Calculated properties

* SrAgAlSn₂ in I4̄m2: r2SCAN unscreened Drude ħω_p 3.36 eV, minimum unscreened ħω_p over polarizations 2.80 eV, lowest plasmon energy 12.29 eV, fraction of incident sunlight absorbed by an opaque specimen 45 %, T_lum (film thickness 10 nm) 16 %, bandwidth of hyperbolic dispersion 0.00 eV